At the PBE level, tetragonal CuMnAs shows a ΔH_f of -0.05 eV atom⁻¹.

According to PBEsol, MgZn4S5 [#160] (-3% biaxial strain in the (0001) plane) has an electron effective mass of 0.19 m₀.

According to LDA, WMo [#65] (remark: doubtful: it includes the strain energy of another functional's geometry) has a ΔH_f of 0.02 eV atom⁻¹.

According to r2SCAN, Nb4TaVC2N4 [#8] has a shortest bond length from Ta to its first coordination sphere of 2.202 Å and a maximum first-shell Ta–neighbour separation r_max of 2.222 Å.

According to revTPSS, InGaNAs [P3m1] (+1.2% uniaxial strain along [1-100]) has a density of states at the Fermi energy of 0.344 states/eV per atom.

At the PBE level, CaGaGeH [P3m1] shows a calculated smallest valence-to-conduction band gap at the same k-point of 0.803 eV.

According to PBE, L12 Pt3Ga [Pm-3m] (+3% uniaxial strain along [001]) (remark: doubtful) has an energy relative to the unstrained structure of 7.814 meV/atom.

At the PBEsol level, InGa2AlO6 [R3] (+2.4% biaxial strain in the (0001) plane, other dimensions held) shows an electron effective mass of 0.22 m₀.